Computed values

Within r2SCAN meta-GGA, Y2Fe3Si5 (space group Ibam) is found to have a DOS(EF) of 0.29 per eV per atom.
Within r2SCAN meta-GGA, Ca4LaAu5 (space group P4/mmm) is found to have a modulus of elasticity in shear of 21.7 GPa, an elastic modulus (E) of 57.8 GPa, a Poisson's ratio (μ) of 0.33, a density of 8.82 g cm⁻³, a bulk modulus of 56.8 GPa and an elastic anisotropy index Aᵁ of 0.07.
Within r2SCAN+U+rVV10, Cs2KMn2Cl7 (space group I4/mmm) is found to have a conduction-band effective mass of 2.60 m_e.
Within r2SCAN meta-GGA, Zr2Ru3Ga2 (space group C2/m) is found to have a shortest Ru–Ga distance of 2.51 Å and a shortest Zr–Ru distance of 2.70 Å.
LaPd4P2 (space group P42/mnm) was studied in r2SCAN meta-GGA, where its bare plasma frequency ωpl equals 3.31 eV, its RMS Fermi velocity equals 2.78 ×10⁵ m/s, its figure of merit ρ0λ equals 14.4 ×10⁻¹⁶ Ω m², its ωp,min equals 2.79 eV, its maximum Drude plasma frequency equals 4.16 eV and its ρ0λ along the best axis equals 9.81 ×10⁻¹⁶ Ω m².
Ni2AuSe3 (space group P-3m1) was studied in r2SCAN meta-GGA, where its electric field gradient Vzz at Se equals 11.6 ×10²¹ V/m² and its EFG asymmetry parameter η at the Se site equals 0.75.
Sc14ZrAl (space group Amm2) was studied in r2SCAN meta-GGA, where its bare plasma frequency ωpl equals 1.05 eV, its RMS Fermi velocity equals 1.04 ×10⁵ m/s, its figure of merit ρ0λ equals 51.2 ×10⁻¹⁶ Ω m², its ωp,min equals 0.96 eV, its maximum Drude plasma frequency equals 1.18 eV and its ρ0λ along the best axis equals 40.3 ×10⁻¹⁶ Ω m².
BaMg2Au2Sn2 (space group R-3m) was studied in r2SCAN meta-GGA, where its modulus of elasticity in shear equals 25.5 GPa, its elastic modulus (E) equals 66.2 GPa, its Poisson's ratio (μ) equals 0.30, its density equals 7.73 g cm⁻³, its bulk modulus equals 52.7 GPa and its elastic anisotropy index Aᵁ equals 3.7.
Within r2SCAN meta-GGA, Sr2CuRhO6 (space group I4/m) is found to have a magnitude of the Cu quadrupole coupling constant of 23.9 MHz, a highest pure quadrupole resonance frequency of copper of 12.0 MHz, an electric field gradient Vzz at Rh of 5.24 ×10²¹ V/m² and an EFG asymmetry parameter η at the Rh site of 0.00.
Within r2SCAN meta-GGA, Pd8SnP2 (space group C2/m) is found to have a ħω_p (intraband, unscreened) of 4.05 eV, a smallest principal Drude plasma energy ħω_p of 3.55 eV, a lowest plasmon energy of 17.35 eV, a plasmonic figure of merit −ε′/ε″ at 633 nm of 0.24, a solar absorptance αs (opaque) of 40 % and a T_lum (film thickness 10 nm) of 29 %.
Ra3EuTa2O9 (space group P-3m1) was studied in r2SCAN meta-GGA, where its resistivity–mean free path product along the worst axis equals 347 ×10⁻¹⁶ Ω m² and its spin polarization of the current equals 100 %.
Pd5CuSn2 (space group Pbam) was studied in r2SCAN meta-GGA, where its heat of formation equals -0.43 eV atom⁻¹.
CsTbZnSe3 (space group Cmcm) was studied in r2SCAN+rVV10 (remark: 4f levels left out), where its ∂Eg/∂p equals -73.3 meV/GPa, its theoretical slope of Eg versus the natural logarithm of volume equals 2.03 eV, its theoretical logarithmic volume derivative of the minimum direct bandgap equals 0.28 eV and its bulk modulus equals 27.7 GPa.
Within r2SCAN+rVV10, KNa2NpI6 (space group R3) is found to have a total magnetic moment per atom of 0.40 μ_B/atom.
Y8GeSe3S3 (space group R-3m) was studied in r2SCAN meta-GGA, where its absorption cross section per particle volume (C_abs/V) for a small sphere immersed in water, 400 to 700 nm equals 30 μm²/μm³ and its absorption cross section per particle volume (C_abs/V) for a small sphere immersed in water, 700 to 1350 nm equals 11 μm²/μm³.
Within HSE06 hybrid DFT, NdAuGe (space group P63mc) (remark: 4f levels left out) is found to have a theoretical VBM–CBM gap of 0.00 eV.